Calculated properties

HSE06 gives InCs2H5 in P4/mmm (uniaxially strained by +2% along [110], zero transverse strain) a mean distance to the nearest neighbour of 2.245 Å, a shortest distance from In to its first shell of neighbours of 1.922 Å and a longest distance from In to its first shell of neighbours of 2.066 Å.